Computed values

| compound | symmetry | method | remark | lowest photon energy with direct absorption coefficient α_dir ≥ 1 μm⁻¹ [eV] | computed absorption edge offset above E_g [eV] | lowest photon energy with direct absorption coefficient α_dir ≥ 10 μm⁻¹ [eV] | direct absorption coefficient at 589 nm [per μm] | η_max of an ideal 0.5 μm thick solar cell (direct transitions only) [%] |
|---|---|---|---|---|---|---|---|---|
| Rb3Ho2YS6 | C2/m | r2SCAN+rVV10 shifted to the HSE06 gap | 4f levels left out | 3.92 | 0.70 | 3.99 | 0.00 | 0.1 |
| Fr5Rb3H8 | R-3m | r2SCAN+rVV10 shifted to the HSE06 gap | - | 2.97 | 0.12 | 3.71 | 0.00 | 5.1 |
| K2NaNpBr6 | P2_1/c | r2SCAN+rVV10 shifted to the HSE06 gap | - | 4.90 | 1.11 | 5.03 | 0.00 | 0.0 |
| SnF4 | Ccce | r2SCAN+rVV10 shifted to the HSE06 gap | - | 5.59 | 0.07 | 6.12 | 0.00 | 0.0 |